(100) SrNiGe3 surface (No. 107), 6.5-Å-thick slab by rev-vdW-DF2 (remark: doubtful: it includes the strain energy of another functional's geometry) => surface energy γ 0.9 J m⁻²
Li2FeBr4 (No. 65) by r2SCAN => lattice parameter a 7.744 Å, unit cell dimension b 11.02 Å, unit-cell parameter c 3.816 Å
(010) Cs2NH5 surface (No. 8), 8.8-Å-thick slab by TASK (remark: doubtful) => calculated E_gap 3.2 eV
CmSe2 (No. 129), point defect Te_{Se} (8-fold site), on 1 of 16 sublattice sites by PBEsol => lattice parameter a 4.078 Å, unit-cell parameter c 8.325 Å, mean distance between the dopant and its 8 nearest neighbours 2.999 Å, relative change in volume per atom 1.639 %
MnRhCoZn (F-43m), (110) surface, 6.1 Å film by PBEsol => ⟨d_NN⟩ 2.424 Å, distance between the top and bottom atomic planes of the slab 4.557 Å, smallest interatomic separation 2.330 Å
(100) Ag5Sn surface (No. 65), 4.2-Å-thick slab by PBEsol => work function φ 4.3 eV
TaPd3 (No. 59) by PBEsol => frequency of the lowest Γ-point optical mode (negative values denote imaginary frequencies) 99.47 cm-1
rocksalt scandium nitride, point defect Rh_{Sc}, on 1 of 27 sublattice sites by r2SCAN => substitutional energy 4.9 eV
(100) Pb2SeTe surface (No. 31), 11.1-Å-thick slab by LDA => E_vac − E_VBM 4.9 eV
(11-20) MgCd2Se2Te surface (No. 156), 8.7-Å-thick slab by HSE06 => ⟨d_NN⟩ 2.603 Å, distance between the top and bottom atomic planes of the slab 7.553 Å, smallest interatomic separation 2.506 Å
TaTe2 (P-6m2), sheet, 2 layers by LDA => cleavage energy E_cl 0.5 J m⁻²
Co2HfSi2 (No. 139) by HSE06 => near-Fermi-level density of states (DOS, window half-width ≈ 0.4 eV) 0.287 states/eV per atom
Ag5Al7 (No. 10), point defect Sn_{Al} (next to 7 Ag and 5 Al), on 1 of 14 sublattice sites by HSE06 => substitutional energy 0.5 eV
L12 Ni3Sn (Pm-3m), W substituting for Ni, 1 in 24 by r2SCAN => near-Fermi-level density of states (DOS, window half-width ≈ 0.4 eV) 0.720 states/eV per atom
(101) Hf5Te4 surface (No. 87), 14.1-Å-thick slab by HSE06 (remark: doubtful: it includes the strain energy of another functional's geometry) => surface energy γ 1.2 J m⁻²
HfZrBiSb (P-3m1), (11-20) surface, 4.1 Å film by HSE12s (remark: doubtful: it includes the strain energy of another functional's geometry) => surface energy γ 0.8 J m⁻²